Simulation summary

formula; symmetry; functional; formation energy [eV/atom]
orthorhombic InNY3; Cmcm; r2SCAN; -1.1
tetragonal BaO12Sr3Ti4; I4mm; r2SCAN; -3.4
orthorhombic NaNbO6W; Imma; HSE06; -2.4
orthorhombic Cu4Ge4Zr3; Immm; PBEsol; -0.6
rhombohedral La3N2; R-3m; r2SCAN; -1.2
tetragonal La9Ni5O19; P4/mmm; r2SCAN; -2.9
Cu9Ag; Pmmm; r2SCAN; 0.0
α-NaFeO2-type HfN2Sr; -; r2SCANh; -1.6